Simulation summary

At the HSE level, an O vacancy with added F near the interface of SiO2 on Si0.75Ge0.25(001) strained to Si (1.8 angstroms inside the SiO2 (amorphous) from interface 1) (remark: one site in one model; its depth differs with its charge; not checked against measurements) shows a binding energy (positive if bound) relative to interstitial F 5.3 Å into the amorphous SiO2 (Fermi level at the VBM of Si0.75Ge0.25) of 2.12 eV and a binding energy (positive if bound) relative to interstitial F 5.3 Å into the amorphous SiO2 (Fermi level at mid-gap of Si0.75Ge0.25) of 1.21 eV.